Calculated properties

Within DFT (r2SCAN), an O atom (bonded to 2 In and 2 Zn; 3.63 Å from the defect) at interstitial H (charge -1; as a hydroxyl; nearest metals Zn at 2.3 Å, Zn at 2.3 Å, Zn at 2.5 Å, In at 2.7 Å and In at 3.1 Å) in amorphous 4:2:3 indium-gallium-zinc oxide (remark: not checked against measurements; a learned potential made the glass; it may ionize in a larger cell; metals trap two of the electrons, and in HSE06 such forms are almost never as stable as charge +1; without the cell's charged background, about 0.2 eV higher per unit of positive charge; with the core hole its sign may differ) is found to have an initial-state O 1s binding energy relative to the average for oxygen in the defect-free film of -0.32 eV and an initial-state ΔBE(O 1s) vs. the same atom without the defect of 0.19 eV.